Simulation summary

formula  space group  case  method  remark  result
Ca6N2BiSb  No. 225  -  r2SCAN  -  highest zone-centre vibration of the computed cell 425.2 cm⁻¹; energy of mixing from Ca3NBi and Ca3NSb in the Pm-3m structure 0.606 meV/atom
MnCoP(010) slab  No. 62  6.9 Å thick film  WC  -  magnetic moment 1.01 μB per atom
zirconium titanate(010) slab  No. 11  5.8 Å thick film  AM05  -  ionization energy 7.31 eV
Al5P2As3  R3m  (11-20) surface, 6.0 Å film  PBE  -  mean distance to the nearest neighbour 2.399 Å; distance between the film's outermost nuclei 4.535 Å; shortest distance between two atoms 2.334 Å
rutile-type ruthenium(IV) oxide  -  -  PBE  -  density of states within about 0.2 eV of the Fermi level 0.559 states/eV per atom
Hf3SSe3Te2  No. 8  sheet, 1 layer thick  r2SCAN+D3(BJ)  -  mean distance to the nearest neighbour 2.665 Å; height between the outermost atoms 3.362 Å; lattice constant a 3.808 Å; lattice constant b 19.76 Å
WMo2  Fmmm  (001) surface, 6.6 Å film  r2SCAN  doubtful: it includes the strain energy of another functional's geometry  surface energy 3.14 J/m²
hafnia  -  (100) film, ca. 7 Å thick, outermost oxygen exchanged for sulfur  r2SCAN  -  theoretical band gap 0.00 eV
CaAl2Ge2(11-20) slab  No. 164  8.4 Å thick film  revPBE+D3(BJ)  -  ionization energy 3.76 eV
Co2HfSi2(100) slab  No. 139  7.4 Å thick film  PBEsol  -  mean distance to the nearest neighbour 2.315 Å; distance between the film's outermost nuclei 5.858 Å; shortest distance between two atoms 2.177 Å
LaNiBN(100) slab  No. 129  3.8 Å thick film  PBE  -  mean distance to the nearest neighbour 1.835 Å; distance between the film's outermost nuclei 1.879 Å; shortest distance between two atoms 1.427 Å
nickel monoaluminide  No. 166  -  LDA  -  density of states within about 0.2 eV of the Fermi level 0.395 states/eV per atom; mean Fermi velocity 6.415 10⁵ m/s